Simulation summary

Compound, System, Functional, Remark, "Electrostatic potential discontinuity Δφ(s = 4.24 Å), upper vacuum minus lower [V]"
α-In2Se3-structured GaInSSe2 monolayer ordered Se-Ga-S-In-Se from its bottom face, "polar phase with the 4-coordinated metal on the bottom, coherent switching at fixed cell from the state with the 4-fold metal below and 6-fold above, s: path length over all atoms", r²SCAN+rVV10, not checked against measurements, 1.23